compound  space group  functional  remark  formation energy [eV atom⁻¹]
SrLa<sub>2</sub>InN  P4/mmm  PBEsol  -  -0.81
IrSi<sub>2</sub>  I4/mcm  RPA@PBEsol  doubtful: it includes the strain energy of another functional's geometry  -0.34
BaInN  P4/nmm  r2SCAN  -  -0.51
Cu4SnTe4  I-42m  BEEF-vdW  -  0.00
Mg<sub>2</sub>AlNbO<sub>6</sub>  Fm-3m  PBEsol  -  -2.47
CdNbPd<sub>2</sub>  P4/mmm  BEEF-vdW  -  -0.33
SrPtGe<sub>2</sub>  R-3m  PBEsol  -  -0.73
MoCo<sub>6</sub>Ga  P4/mmm  HSE06  doubtful: the reference from which the result counts may be unsound  0.50
NiCuAl<sub>2</sub>  I-4m2  r²SCAN+rVV10  -  -0.38
CaMgTl<sub>2</sub>Br<sub>3</sub>Cl<sub>3</sub>  P1  LDA  doubtful: it includes the strain energy of another functional's geometry  -1.72
Mn<sub>2</sub>InGe  P4/mmm  r2SCAN  doubtful: it relaxed to a cell whose proportions differ from the given one's by over 8%  0.02
monoclinic As1 O8 Sb1 V2  #3  HSE06  -  -1.91
SrMgZn3  I-4m2  BEEF-vdW  -  -0.22
Ba<sub>2</sub>SbNbO<sub>6</sub>  C2/m  MACE-MPA-0+D3(BJ) (machine-learned potential)  -  -2.64
Ba2Pt2SnSbGe4  Amm2  PET-OMat-S (machine-learned potential)  -  -0.63
InGa<sub>3</sub>PSb<sub>2</sub>As  Pmm2  LDA  -  -0.16